First-principles data

GGA-PBEsol predicts that a sheet of TaS2 (on the lattice of HfS2) has a density of states within about 0.2 eV of the Fermi level of 0.746 states/eV per atom. GGA-PBEsol gives Ni3Se2 [R32] (on the lattice of Ni3S2) a density of states within about 0.2 eV of the Fermi level of 0.336 states/eV per atom. GGA-PBEsol predicts that Nb3Sb [Pm-3n] (remark: doubtful) has a density of states within about 0.2 eV of the Fermi level of 0.484 states/eV per atom. r2SCAN meta-GGA gives Nb3Co3SnGeSi2 [Pm] (+2% uniaxial strain along [100], other dimensions held) (remark: doubtful: the cells may differ in a second way, such as a distortion that only some of them made, so their differences needn't come from the stated change) a density of states within about 0.2 eV of the Fermi level of 0.817 states/eV per atom, an energy relative to the unstrained cell of 3.009 meV/atom and a uniaxial stress, positive in tension of 3.137 GPa. PBE+SOC gives Al a density of states within about 0.2 eV of the Fermi level of 0.400 states/eV per atom and a mean Fermi velocity of 15.03 10⁵ m/s. WC gives TaCo3 [Pm-3m] (on the lattice of TaRu3) a density of states within about 0.2 eV of the Fermi level of 1.043 states/eV per atom, a mean Fermi velocity of 1.942 10⁵ m/s, a spin polarisation near the Fermi level of -90.07 % and a largest spin moment on one atom of 0.831 μB. r2SCAN meta-GGA gives MgAg2In [Fm-3m] a density of states within about 0.2 eV of the Fermi level of 0.195 states/eV per atom and a mean Fermi velocity of 14.94 10⁵ m/s. PBE+D3(BJ) predicts that NbO2 [R-3m] has a density of states within about 0.2 eV of the Fermi level of 0.858 states/eV per atom and a mean Fermi velocity of 2.653 10⁵ m/s. RPBE gives Ba3C [P63/mcm] (+1% biaxial strain in the (0001) plane, other dimensions held) a density of states within about 0.2 eV of the Fermi level of 0.717 states/eV per atom, an energy relative to the unstrained cell of 1.091 meV/atom and a mean in-plane stress, positive in tension of 0.348 GPa. DFT-LDA predicts that LuNi2B2C [I4/mmm] has a density of states within about 0.2 eV of the Fermi level of 0.487 states/eV per atom. GGA-PBEsol predicts that AgAsSe2 [R-3m] has a density of states within about 0.2 eV of the Fermi level of 0.155 states/eV per atom and a mean Fermi velocity of 5.100 10⁵ m/s. WC gives Pt3Au [Pm-3m] a density of states within about 0.2 eV of the Fermi level of 1.026 states/eV per atom and a mean Fermi velocity of 4.095 10⁵ m/s. GGA-PBE predicts that Hf2Ti2VN5 [I4/mmm] (+2% biaxial strain in the (001) plane) has a density of states within about 0.2 eV of the Fermi level of 0.544 states/eV per atom, an energy relative to the unstrained cell of 15.10 meV/atom and a mean in-plane stress, positive in tension of 11.23 GPa. DFT-LDA predicts that Ta2Nb2TiC5 [Cm] (-1.2% biaxial strain in the (010) plane) has a density of states within about 0.2 eV of the Fermi level of 0.314 states/eV per atom. GGA-PBE gives Pt4Co2Ge3 [Amm2] (+1% biaxial strain in the (001) plane, other dimensions held) a density of states within about 0.2 eV of the Fermi level of 0.644 states/eV per atom, a spin polarisation near the Fermi level of -44.51 %, a largest spin moment on one atom of 0.859 μB, an energy relative to the unstrained cell of 2.936 meV/atom and a mean in-plane stress, positive in tension of 3.366 GPa. GGA-PBE predicts that rutile VO2 (on the lattice of GeO2) has a density of states within about 0.2 eV of the Fermi level of 0.570 states/eV per atom, a spin polarisation near the Fermi level of 99.56 % and a largest spin moment on one atom of 1.052 μB. WC gives SnMoS2Se2 [P3m1] a density of states within about 0.2 eV of the Fermi level of 0.260 states/eV per atom. GGA-PBE predicts that a two-dimensional (2D) nanosheet of VSn2PtS8 (+0.8% biaxial strain in its plane) has a density of states within about 0.2 eV of the Fermi level of 0.257 states/eV per atom, a spin polarisation near the Fermi level of 99.75 % and a largest spin moment on one atom of 0.912 μB. GGA-PBEsol predicts that Fe2Pt3Ni3 [P4mm] (-2% uniaxial strain along [001]) has a density of states within about 0.2 eV of the Fermi level of 0.891 states/eV per atom, a spin polarisation near the Fermi level of -53.46 %, a largest spin moment on one atom of 3.057 μB and an energy relative to the unstrained cell of 3.052 meV/atom. GGA-PBEsol gives Cu2CdGeO4 [I4mm] (on the lattice of Cu2CdSnO4) a density of states within about 0.2 eV of the Fermi level of 0.384 states/eV per atom. GFN1-xTB (tight binding) predicts that Si2CGe [P3m1] (+0.8% biaxial strain in the (11-20) plane) has a density of states within about 0.2 eV of the Fermi level of 0.074 states/eV per atom, an energy relative to the unstrained cell of 1.639 meV/atom and a mean in-plane stress, positive in tension of 1.944 GPa. GGA-PBEsol gives Ru2Co2Ni [R3m] (on the lattice of Fe2Co2Ni) a density of states within about 0.2 eV of the Fermi level of 1.192 states/eV per atom, a spin polarisation near the Fermi level of -23.37 % and a largest spin moment on one atom of 1.562 μB. GGA-PBEsol predicts that Ag3In3AuSb [Pmm2] has a density of states within about 0.2 eV of the Fermi level of 0.354 states/eV per atom. DFT-LDA predicts that RhPd2Ni [Pmm2] (on the lattice of CoPd2Ni) has a density of states within about 0.2 eV of the Fermi level of 1.851 states/eV per atom, a mean Fermi velocity of 2.147 10⁵ m/s and a largest spin moment on one atom of 0.000 μB.